Computed values

Formula & System & Functional & Total hafnium spin population [electrons] & Total lutetium spin population [electrons] & Total oxygen spin population [electrons] & Total tungsten spin population [electrons] \\
\hline
monoclinic HfO$_{2}$ & pair made of a tungsten substitutional on hafnium and a lutetium substitutional on hafnium, charge -1, spin 1, about C1 symmetry & r2SCAN on HSE06 geometries & 0.08 & 0.00 & 0.45 & 1.46 \\